DFT-r2SCAN gives LiMgSc5V2N8 in P3m1 a maximum atomic magnetic moment μ_max of 1.35 μ_B.

r2SCAN+rVV10 predicts that PdMnSb6 in Pn-3, No. 201 has a maximum atomic magnetic moment μ_max of 3.18 μ_B, a μ_0M_s of 0.00 T, an unsigned degree of spin polarisation at EF of 0.00 % and an energy of the lowest non-ferromagnetic order relative to the ferromagnetic state of -104 meV per magnetic atom.

r2SCAN+rVV10 gives Ag4WTe4 in P-3m1 a maximum atomic magnetic moment μ_max of 1.92 μ_B, a μ_0M_s of 0.00 T, an unsigned degree of spin polarisation at EF of 0.00 % and an energy of the lowest non-ferromagnetic order relative to the ferromagnetic state of -7 meV per magnetic atom.

DFT-r2SCAN predicts that Cr6B in R-3m, No. 166 has a maximum atomic magnetic moment μ_max of 2.14 μ_B, a μ_0M_s of 0.00 T and an unsigned degree of spin polarisation at EF of 0.00 %.

DFT-r2SCAN gives MnFeSi5 in Cmmm a maximum atomic magnetic moment μ_max of 0.71 μ_B, a μ_0M_s of 0.00 T, an unsigned degree of spin polarisation at EF of 0.00 % and an energy of the lowest non-ferromagnetic order relative to the ferromagnetic state of -7 meV per magnetic atom.

DFT-r2SCAN gives FeZr2N in P63/mmc, No. 194 a maximum atomic magnetic moment μ_max of 2.34 μ_B, a μ_0M_s of 0.23 T, an unsigned degree of spin polarisation at EF of 16 % and an energy of the lowest non-ferromagnetic order relative to the ferromagnetic state of 21 meV per magnetic atom.

DFT-r2SCAN gives Mn2AlGe2 in Cmce a maximum atomic magnetic moment μ_max of 2.76 μ_B, a μ_0M_s of 0.81 T, an unsigned degree of spin polarisation at EF of 30 % and an energy of the lowest non-ferromagnetic order relative to the ferromagnetic state of 10 meV per magnetic atom.

DFT-r2SCAN gives Ga2Cu2O5 in P-1, No. 2 a maximum atomic magnetic moment μ_max of 0.59 μ_B, a μ_0M_s of 0.00 T and an energy of the lowest non-ferromagnetic order relative to the ferromagnetic state of -58 meV per magnetic atom.

Experimentally, CoMnO3 (R-3) has a saturation magnetisation of 0.161 T (ilmenite, 298 K). DFT-r2SCAN predicts that CoMnO3 in R-3 has a maximum atomic magnetic moment μ_max of 2.48 μ_B, a μ_0M_s of 0.00 T and an energy of the lowest non-ferromagnetic order relative to the ferromagnetic state of -108 meV per magnetic atom.

DFT-r2SCAN predicts that OsScO4 in P21/c, No. 14 has a maximum atomic magnetic moment μ_max of 1.18 μ_B, a μ_0M_s of 0.00 T and an energy of the lowest non-ferromagnetic order relative to the ferromagnetic state of -203 meV per magnetic atom.

DFT-r2SCAN gives In3Ti4B2 in Pmmm, No. 47 a maximum atomic magnetic moment μ_max of 1.04 μ_B, a μ_0M_s of 0.00 T and an unsigned degree of spin polarisation at EF of 0.00 %.

DFT-r2SCAN predicts that Mn3Li in Fm-3m, No. 225 has a maximum atomic magnetic moment μ_max of 3.90 μ_B, a μ_0M_s of 0.80 T, an unsigned degree of spin polarisation at EF of 91 % and an energy of the lowest non-ferromagnetic order relative to the ferromagnetic state of -307 meV per magnetic atom.

r2SCAN+U predicts that Bi2FeO6 in P-3 has a maximum atomic magnetic moment μ_max of 3.92 μ_B, a μ_0M_s of 0.00 T and an energy of the lowest non-ferromagnetic order relative to the ferromagnetic state of -21 meV per magnetic atom.

r2SCAN+rVV10 gives Al2CoSe4 in P-421m, No. 113 a maximum atomic magnetic moment μ_max of 2.28 μ_B, a μ_0M_s of 0.00 T and an energy of the lowest non-ferromagnetic order relative to the ferromagnetic state of -109 meV per magnetic atom.

r2SCAN+U gives NaMnS2O8 in C2/m, No. 12 a maximum atomic magnetic moment μ_max of 3.34 μ_B, a μ_0M_s of 0.00 T and an energy of the lowest non-ferromagnetic order relative to the ferromagnetic state of -5 meV per magnetic atom.

r2SCAN+U+rVV10 predicts that MoW2O7 in P21/c, No. 14 has a maximum atomic magnetic moment μ_max of 1.67 μ_B, a μ_0M_s of 0.40 T and an energy of the lowest non-ferromagnetic order relative to the ferromagnetic state of 2 meV per magnetic atom.

r2SCAN+rVV10 gives VRu2O7 in Cc, No. 9 a maximum atomic magnetic moment μ_max of 0.89 μ_B, a μ_0M_s of 0.00 T and an energy of the lowest non-ferromagnetic order relative to the ferromagnetic state of -86 meV per magnetic atom.

DFT-r2SCAN predicts that AgFe2Ge in I4/mmm, No. 139 has a maximum atomic magnetic moment μ_max of 2.80 μ_B, a μ_0M_s of 0.00 T, an unsigned degree of spin polarisation at EF of 0.00 % and an energy of the lowest non-ferromagnetic order relative to the ferromagnetic state of -5 meV per magnetic atom.

DFT-r2SCAN gives Mn2SnGe in Imm2 a maximum atomic magnetic moment μ_max of 3.49 μ_B, a μ_0M_s of 0.00 T, an unsigned degree of spin polarisation at EF of 0.00 % and an energy of the lowest non-ferromagnetic order relative to the ferromagnetic state of -43 meV per magnetic atom.

r2SCAN+U predicts that Mo2O5P in I41/amd, No. 141 has a maximum atomic magnetic moment μ_max of 1.44 μ_B, a μ_0M_s of 0.00 T and an energy of the lowest non-ferromagnetic order relative to the ferromagnetic state of -33 meV per magnetic atom.

DFT-r2SCAN gives MnCr3V12Ta4B16 in I4/m, No. 87 (remark: the magnetic order is undecided) a maximum atomic magnetic moment μ_max of 1.18 μ_B, a μ_0M_s of 0.02 T, an unsigned degree of spin polarisation at EF of 12 % and an energy of the lowest non-ferromagnetic order relative to the ferromagnetic state of -3 meV per magnetic atom.

DFT-r2SCAN predicts that RuScAg2O5 in I4mm, No. 107 has a maximum atomic magnetic moment μ_max of 1.17 μ_B, a μ_0M_s of 0.00 T, an unsigned degree of spin polarisation at EF of 0.00 % and an energy of the lowest non-ferromagnetic order relative to the ferromagnetic state of -6 meV per magnetic atom.

DFT-r2SCAN gives Hf4Mn3Zn6 in R-3m a maximum atomic magnetic moment μ_max of 3.69 μ_B, a μ_0M_s of 0.36 T, an unsigned degree of spin polarisation at EF of 33 % and an energy of the lowest non-ferromagnetic order relative to the ferromagnetic state of 46.6 meV per magnetic atom.

DFT-r2SCAN gives NiBi2SrSe5 in Pnma, No. 62 a maximum atomic magnetic moment μ_max of 1.36 μ_B, a μ_0M_s of 0.00 T and an energy of the lowest non-ferromagnetic order relative to the ferromagnetic state of -18 meV per magnetic atom.